Computed values

Q: What does rev-vdW-DF2 give for GeBiSbTe4 (R3m, no. 160)?
A: The hole conductivity effective mass (directional harmonic mean) is 0.065 m_0.

Q: What does revPBE give for YRe2SiC (Cmcm, no. 63)?
A: The density of states within about 0.4 eV of the Fermi energy is 0.508 states/eV per atom.